Crystal	Symmetry	Theory	Remark	Energy of mixing from CaCuTeF and CaAgTeF in the P4/nmm structure [meV/atom]
Ca4CuAg3Te4F4	I-42m	LAK	doubtful: it includes the strain energy of another functional's geometry	13.84